Simulation summary

With HSE06 + one-dimensional multiphonon theory, we obtain for a C dopant on an O site next to a Si dopant on a Hf site in monoclinic hafnium(IV) oxide (P2$_1$/c, monoclinic) (on O bonded to 4 Hf at 2.20 Å on average, magnetization 0 μB per cell at charge 0 and 1 μB per cell at charge -1) (remark: it has rearranged away from the named sites; one charge is never the lowest (negative U); a lower electronic state was found; one vibration describes it poorly; from an extrapolated curve; near or past the s-wave limit, so it only shows fast capture; such values missed their lab check badly, and real capture can be far faster) a direct multiphonon capture cross-section at 300 K (electron capture at charge 0) of 1.2e-14 cm², a direct multiphonon capture cross-section at 150 K (electron capture at charge 0) of 1.4e-14 cm², a direct multiphonon capture cross-section at 450 K (electron capture at charge 0) of 1.1e-14 cm², a direct multiphonon capture coefficient at 300 K (electron capture at charge 0) of 1.1e-07 cm³/s and an activation energy of the capture cross-section near 300 K (electron capture at charge 0) of 0.00 eV.